We ran TASK on monoclinic zirconium silicate in P2<sub>1</sub>/c and found that its electron effective mass m* is 1.06 m_e.